First-principles data

compound & space group & functional & remark & result \\
\hline
SrCu2SiS3Se & P1 & PET-MAD-S 1.6 (machine-learned potential) & - & arithmetic mean of the Voigt and Reuss shear moduli 19.16 GPa; E_VRH 49.94 GPa; isotropic Poisson ratio (VRH) 0.303; polycrystalline longitudinal elastic wave velocity vl 4.080 km/s; S-wave velocity of the polycrystalline material 2.168 km/s; ΘD (elastic) 260.3 K \\
ordered SrSe₀.₂₅S₀.₅Te₀.₂₅ & #47 & PET-MAD-S 1.6 (machine-learned potential) & without LO-TO splitting & maximum zone-center phonon frequency (no LO-TO splitting) 227 cm-1 \\